DFT (r2SCAN) predicts that half-Heusler ScPdBi has a relative energy of the ZrBeSi-type form of 273 meV per atom.